Calculated properties

Calculations on Rh₂As₂TeSe (space group P2₁) with AM05 (remark: doubtful: it includes the strain energy of another functional's geometry) yield a formation energy per atom of -0.52 eV atom⁻¹. With HSE06, we obtain for Mg3RhPt2In3 (space group P-62m) (remark: doubtful: it includes the strain energy of another functional's geometry) a formation energy per atom of -0.64 eV atom⁻¹. Calculations on Ta₂AlC (space group R3m) with r2SCAN yield an a of 3.069 Å and a c lattice constant of 21.01 Å. With r2SCAN, we obtain for Al-site Zn (next to 8 Al and 6 Cr) in Cr₄Al₃ (space group I4/mmm) (1 in every 15 substituted) (remark: doubtful: it includes the strain energy of another functional's geometry) a substitution energy of 0.62 eV. With vdW-DF3-opt2, we obtain for the (110) surface plane of Pd₂Si (space group Fm-3m) (slab thickness = 12.0 Å) (remark: doubtful: it includes the strain energy of another functional's geometry) a surface energy σ of 1.36 J/m². With r2SCAN, we obtain for the (001) surface plane of ScTe₂ (space group Immm) (slab thickness = 13.5 Å) a workfunction of 5.38 eV. With HSE06, we obtain for SnPd₇Te₈ (space group P2/m) (dopant pair: middle) a DOS within ~0.4 eV of E_F of 0.443 states/eV per atom. Calculations on a (0001)-oriented slab of Pt₃Au₂ (~12 Å thick ({111} of the parent cubic lattice), outermost Pt replaced by Ni) with PBEsol+SOC yield a workfunction of 4.99 eV. Calculations on the (010) surface plane of Ga₃NPSb (space group Cm) (slab thickness = 3.7 Å) with HSE06 yield an ionization potential of 5.86 eV. With PBEsol, we obtain for neutral antisite Ta on the Pt sublattice (next to 9 Pt and 3 Ta) in TaPt₇ (space group C2/m) (supercell of 32 atoms, under tantalum-rich conditions) an E_form of -1.45 eV. Calculations on a two-dimensional crystal of UB₂O₆ (space group C2) (2-layer) with HSE06+D3(BJ) yield a calculated band-gap energy of 4.86 eV. With PBEsol, we obtain for a (010)-oriented slab of GdSi (t ≈ 8 Å, outermost Gd atoms replaced with La) an avg. NN distance r_NN of 2.682 Å, a distance between the outermost atomic planes of 6.194 Å and a nearest-neighbour separation between a substitutional atom and the host film of 3.030 Å. With PBEsol, we obtain for the (110) surface plane of Ta₃Nb₄Rh (space group P4/mmm) (slab thickness = 4.6 Å) a surface energy σ of 2.50 J/m². With r2SCAN+D4, we obtain for a neutral Se monovacancy (site 2 of 8) in MgZnSe₂ (space group Cm) (pure-element reservoirs, 32-atom supercell) an E_form of 4.21 eV. Calculations on the (10-10) surface of Zr2TiAl3 (space group P63/mmc) (14.0 Å film) with PBEsol yield a workfunction of 3.94 eV. Calculations on the (110) surface plane of Y₅RuIr₄ (space group P4/mmm) (slab thickness = 9.6 Å) with r2SCAN (remark: doubtful) yield a DOS within ~0.2 eV of E_F of 0.536 states/eV per atom. Calculations on RbSnCl₃ (space group P2₁/m) with rSCAN (remark: doubtful: it includes the strain energy of another functional's geometry) yield a formation energy per atom of -1.59 eV atom⁻¹. With r2SCAN, we obtain for the (11-20) surface plane of MgHg₃S₃Se (space group R3m) (slab thickness = 6.3 Å) an avg. NN distance r_NN of 2.478 Å, a height difference between the highest and lowest nuclei in the film of 4.812 Å and a minimum distance between any two atoms of 2.385 Å. Calculations on MoWS₂Se₂ (space group P2/m) with GFN1-xTB (tight binding) (remark: doubtful: it includes the strain energy of another functional's geometry) yield a formation energy referenced to the Pnnm phases of WSSe and MoSSe of -31.61 meV atom⁻¹. Calculations on a neutral interstitial Li atom in Ni₂PbPtO₆ (space group R3) (periodic cell with 40 atoms) with PBEsol yield a largest displacement magnitude among host-lattice atoms of 0.440 Å. With WC, we obtain for the (001) surface of CdZrF6 (space group Fm-3m) (12.7 Å film) a conduction band minimum below the vacuum level of 4.10 eV. With PBEsol+DMFT, we obtain for V3Se4 (space group C2/m) (remark: not the ground state) a max. long-lived d moment (PM state) of 2.155 μB and a largest unscreened (instantaneous) d-shell local moment of 2.578 μB. With rev-vdW-DF2, we obtain for YCoRuGe2 (space group I-4m2) a calculated band-gap energy of 0.00 eV. Calculations on Ga-site Zn (site 1 of 4) in Mg₂Ga₉Al (space group P4/mmm) (1 in every 18 substituted) with r2SCAN+D3(BJ) yield a DOS within ~0.4 eV of E_F of 0.341 states/eV per atom.